Simulation summary

- amorphous HfO₂ with 6.7 OH groups/nm², surface Hf atom (bonded to 7 O; 2.6 Å below the adsorbate-free surface's top heavy atom) beside intact adsorbed Hf(NMe2)4, θ = 0.84 nm⁻²: r²SCAN ΔSCF on r²SCAN+rVV10 geometries (remark: its lab check passed, but had no case like this; one small patch, and a learned potential made the glass; at best metastable, as a reacted form is lower; a bond of the surface opens; less sure for a transition metal in a compound) core-level Hf 4f7/2 binding-energy shift (relative to the substrate's own line) 0.57 eV, initial-state part of the Hf 4f7/2 shift (relative to the substrate's own line) 0.44 eV, final-state (screening) part of the Hf 4f7/2 shift (relative to the substrate's own line) 0.13 eV